AuSiAs (R3m)
functional: DFT (LDA)
hole effective mass (harmonic mean over directions): 0.250 m_e

BiKO6Ti2 (P4mm, No. 99)
functional: r²SCAN+D3(BJ)-ATM
V/N: 12.5 A^3/atom

CdIn6Y3Zn2 (C2/m, No. 12)
functional: TM
remark: doubtful: it includes the strain energy of another functional's geometry
ΔHf: -0.44 eV/atom

AgGaSr2 (P4/mmm, No. 123)
functional: MS2
remark: doubtful
near-Fermi-level density of states (DOS, window half-width ≈ 0.2 eV): 0.690 states/eV per atom
average vF: 4.293 10⁵ m/s